Simulation summary

| Crystal | Symmetry | Method | Remark | Result |
|---|---|---|---|---|
| TiMo | Cmme | TPSS | - | mean density of states in a window of roughly ±0.2 eV centred on EF 1.419 states/eV per atom; mean carrier speed at the Fermi energy 2.877 10⁵ m/s |
| Au2BiSn | P-6m2 | MACE-MPA-0 (machine-learned potential) | without LO-TO splitting | ω_max(Γ) 134 cm^-1 |